PET-OMat-S (machine-learned potential) predicts that hexagonal WPdSi (P-62m) has a volume per atom of 14.5 Å^3/atom.
PET-OMat-S (machine-learned potential) predicts that monoclinic La2In9Ga3 (Cm) has a volume per atom of 26.2 Å^3/atom.